Simulation summary

Formula & Symmetry & Case & Functional & Remark & Result \\
\hline
NH2 on clean GaN(10-10) & - & undissociated, 1.01 molecules/nm² & r2SCAN+rVV10 & - & surface deformation energy 1.49 eV; deformation energy of the adsorbate 0.02 eV; ΔE_int of the deformed adsorbate and slab -3.71 eV; nonlocal vdW term of the adsorption energy -0.13 eV; ΔZPVE upon adsorption 0.21 eV; highest harmonic wavenumber of the adsorbate 3544 cm-1 \\
isolated system of two neutral potassium atoms & - & unrestricted formalism, lowest electronic state obtained & scalar-relativistic MP2 & unlike r2SCAN's & N↑ − N↓ at 0.2 Å separation 4; N↑ − N↓ at 0.25 Å separation 0.00 \\
TiN (100), bare & - & tricarbonyl(trimethylenemethane)ruthenium adsorbed on a full inhibitor layer of ethanethiol (bound by EtSH → C2H5S* + ½ H2; 5.0 per nm²), 1.78 nm² supercell & transition-state theory on optB88-vdW//r2SCAN+rVV10 & not checked against measurements; its electronic state is in doubt; with estimated vibrations & log10 of the molecular desorption rate constant in s⁻¹ at 150 °C 12.5 \\
rutile SnO2 & P42/mnm & Zn on Sn's site, charge -2, no free-carrier scattering, 1e20 defects/cm³, 300 K, relaxation-time approximation & PBEsol (partly with r2SCAN force constants) + T-matrix and Boltzmann transport & the same calculation in r2SCAN missed its lab check on dopants that give free carriers; the defect's scattering is probably a little low; the change in the bonds probably reaches beyond the atoms calculated & frequency up to which the spectral thermal conductivity integrates to 50% of κ_lat 2.7 THz; phonon mean free path Λ corresponding to a normalized cumulative thermal conductivity of 50% 62 nm \\
Al-substituted rutile TiO2 (16-f.u. supercell, 2 Al_Ti, 1 oxygen vacancy) & - & SQS, no configurational averaging, zero stress, space group: Cm, axes: ideal rutile cell, a ≤ b & DFT (LDA) & the same calculation in PBEsol on the r2SCAN+rVV10 structure missed its lab check & optical relative permittivity parallel to a 6.41; high-frequency relative permittivity ε_∞ in the b direction 6.41; high-frequency relative permittivity parallel to the c axis 7.54 \\
amorphous InGaZnO4 (cooled at 270 K/ps) & - & O atom (bonded to 1 In and 2 Ga; to 2 Ga without the defect; 2.81 Å from the defect) at an O vacancy holding one H (charge +1; as H on metal; the missing O was bonded to 1 In and 2 Ga; nearest metals Ga at 1.8 Å, Ga at 2.0 Å, In at 2.5 Å, In at 3.2 Å and Zn at 3.2 Å) & DFT-r2SCAN & such values missed their lab check; a learned potential made the glass; includes a lasting rearrangement of the glass & nuclear quadrupole coupling constant C_Q of ¹⁷O 5.33 MHz; electric field gradient asymmetry parameter 0.73 \\
zinc-blende boron monophosphide & - & carbon-on-phosphorus substitution (C_P), N_defect = 1e20 cm^-3, charge state -1, free-carrier scattering omitted & HSE06 (partly with r2SCAN force constants) + T-matrix and Boltzmann transport & the same calculation in r2SCAN missed its lab check on dopants that give free carriers; from a small supercell, whose images affect the defect strongly & κ_L reduction at room temperature 25 %; Δ(1/κ) at room temperature 0.63 m K/kW \\
tetragonal (P42/nmc) HfO2 with Ba on 3.12% of the cation sites and compensating vacancies on 1.56% of the O sites & - & clamped to the polar phase's (111) plane at 0% biaxial strain, in its own lowest orientation, one quasi-random Hf31BaO63 cell & DFT (LDA) & not checked against measurements; the tetragonal cell is distorted, and is tetragonal only on average & computed VBM–CBM gap (counting any defect levels) 4.20 eV \\
gas-phase reaction Zn(iPr-amd)(C2H5) → Zn(CH3CH(CH3)NC(CH3)NH)(C2H5) + CH3CHCH2 & - & iPr-amd: N,N'-diisopropylacetamidinate & r2SCAN+rVV10//PBE0-D3(BJ) & not checked against measurements & ΔH_rxn at 298 K 81.5 kJ/mol \\
elemental silicon (Si) & Fd-3m, cubic & cleavage fracture along a (111) sheet of F_i defects, F areal density 1.95 nm⁻², i.e. 1 per 4 in-plane primitive cells, uncharged cell, interlayer spacing 2.36 Å at the cut & r2SCAN+rVV10 on r2SCAN geometries & not checked against measurements & change in unrelaxed cleavage energy per F atom with respect to the pristine crystal -2.45 eV; rigid-block cohesive strength estimated at the separation of maximum traction in r2SCAN 17.9 GPa; relative change in peak traction compared with the pure crystal, estimated at the r2SCAN peak opening -21.3 % \\
adsorbed AlH2(acac) on the mixed Al/Sc-terminated Al3Sc(111) surface & - & acac: acetylacetonate & detailed balance with unit sticking on rev-vdW-DF2 & this method missed its lab check on binding energies & log10 of the thermal desorption rate constant k_des in s⁻¹ at 200 °C 0.8; log10 of the thermal desorption rate constant k_des in s⁻¹ at 300 °C 4.0; log10 of the thermal desorption rate constant k_des in s⁻¹ at 400 °C 6.3 \\
CHCHCHCHCHCH* → CHCHCHCHCHC* + H* on Rh(111) & - & - & optB88-vdW//rev-vdW-DF2 & not checked against measurements & reaction energy with each species adsorbed separately -0.08 eV \\
amorphous Al2O3 surface bearing 7.2 OH groups per nm² & - & isopropoxodimethylaluminium adsorbed on a full inhibitor layer of bis(dimethylamino)dimethylsilane (bound by SiMe2(NMe2)2 + H* → SiC4H12N* + C2H7N; 1.8 per nm²), less one molecule per cell,, supercell area 1.11 nm², p_gas = 10 Pa & transition-state theory on ωB97M-V//r2SCAN+rVV10 & not checked against measurements; one patch of a glass that a learned potential made; the slab has a lower form; with estimated vibrations & log10 θ_eq of the intact molecule at 250 °C, neglecting reactions 0.0 \\
magnesium monoxide (MgO) & - & niobium-on-magnesium substitution (Nb_Mg), energetically preferred configuration in each charge state & DD-r2SCAN & the supercell may bias an open shell's anisotropy; not checked against measurements & lower bound over defect orientations of the formation energy change per unit tensile biaxial strain in the (001) plane, charge +1, Fermi level at VBM -124 meV/%; biaxial strain coefficient of the defect formation energy ((001) plane, tensile positive), highest value over all orientations, charge state +1, Fermi energy at the valence-band edge -85 meV/%; strain derivative of the defect formation energy for uniaxial stress along [110] (tensile strain positive), charge state +1, E_F at the VBM, minimum over defect orientations -58 meV/%; formation energy change per unit tensile strain under [110] uniaxial stress, highest value over orientations, q = +1, E_F at the valence band maximum -40 meV/% \\
slab of Ge(111) whose top-layer atoms are each capped with one H & - & etch step (*Ge)3GeH + CF2(g) → (*Ge)2GeH-CF2-*Ge (CF2 inserting into the Ge-Ge back bond), 1.25 nm² surface cell & r2SCAN+rVV10 & - & zero-point vibrational energy (ZPVE) correction to the barrier height from the adsorbed state 0.04 eV; change in zero-point energy from the separated reactants to the transition state 0.05 eV; zero-point energy term in the adsorption energy of the pre-reaction complex 0.02 eV; change in zero-point energy from the separated reactants to the product 0.10 eV \\
bare C54-TiSi2(001) & - & C atom (bonded to 2 H, C and Al, and to Ti of the surface) of intact adsorbed AlEt3, coverage 0.64 per nm² & RPBE ΔSCF on r2SCAN+rVV10 geometries & not checked against measurements; the thin slab distorts; the surface is metastable, as it has a lower form & core-level C 1s binding-energy shift (relative to C bonded to 2 H, C and Al in gaseous AlEt3, after adding the adsorbate-free surface's work function) -1.61 eV \\
zinc monoselenide (ZnSe) & - & antimony-on-zinc substitution (Sb_Zn), atoms exchanged with reservoirs of the pure elements & r2SCAN with HSE06 band edges & not checked against measurements & formation energy (E_F = E_g/2) 2.84 eV; defect charge state q (E_F at midgap) 1 e \\
HBr/m-ZrO2(-111) at a coverage of 10.5 HBr per nm², starting from the clean surface & - & 1.33 nm² surface cell & r2SCAN+rVV10 & a rebuilt layer, which a real surface needn't reach & valence band maximum of the slab's upper half relative to vacuum -7.62 eV; local LUMO energy in the slab's upper half (vacuum level as zero) -4.73 eV \\
gas-phase reaction RuO4 + SiH(OSiH3)3 → RuH(O)3(OSi(OSiH3)3) & - & second reactant: a molecular model of a hydride; surface modeled: silica & PW6B95-D3(BJ)//ωB97X-D3(BJ) & not checked against measurements; a species has a lower, rearranged form & heat of reaction ΔH at 298 K -50.4 kJ/mol \\
pseudomorphic titanium on gold (110) & - & - & r2SCAN+rVV10 & this method missed its lab check on wetting & ΔE_f (ML 1) per atom vs. unstrained bulk metal, negative for wetting -0.18 eV; formation energy per atom of monolayer 2 relative to the unstrained bulk metal 0.34 eV; formation energy per atom of monolayer 3 relative to the unstrained bulk metal -0.35 eV; energy per unit area to cover the bare substrate with one monolayer taken from the bulk metal -0.24 J/m²; binding energy per atom of the first monolayer relative to free atoms (positive = bound) 5.05 eV; energy per atom to bury the first monolayer beneath the top substrate layer -0.68 eV \\
gas-phase dissociative ionization e⁻ + CoCp(CNMe) → CoCp⁺ + CNMe + 2 e⁻ & - & CNMe: methyl isocyanide & B2GP-PLYP-D3(BJ)//ωB97X-D3(BJ) & not checked against measurements & minimum energy thermochemically required for the reaction at 0 K 9.28 eV \\
single V atom on freestanding pristine monolayer 1H-MoSe2 & - & - & HSE06+rVV10 on r2SCAN+rVV10 geometries & the same calculation in r2SCAN+rVV10 missed its lab check; the top is a crossing of two electronic states & penetration transition-state energy vs. free atom -0.34 eV \\
LaRh6Ge4 & P-6m2 & r2SCAN structure & LAK & - & ρ₀λ product along a (constant mean free path approximation) 25.7 ×10⁻¹⁶ Ω m²; ρλ along the c axis at constant λ 17.8 ×10⁻¹⁶ Ω m²; ratio λ/⟨σ⟩ of mean free path to direction-averaged conductivity (constant λ) 22.4 ×10⁻¹⁶ Ω m² \\
HCOOH(ads) → COOH(ads) + H(ads) on Ru(0001) at a CO precoverage of 9.8 nm⁻² & - & surface cell area 1.02 nm² & harmonic transition-state theory on r2SCAN+rVV10//rev-vdW-DF2 & the same calculation in rev-vdW-DF2 missed its lab check on clean surfaces' barriers & log10(k_f/s⁻¹) at 200 °C 2.6; log10(k_f/s⁻¹) at 300 °C 4.2; log10(k_f/s⁻¹) at 400 °C 5.4; base-10 logarithm of the per-site reverse rate constant in s⁻¹ at 300 °C and unit coverages 3.2 \\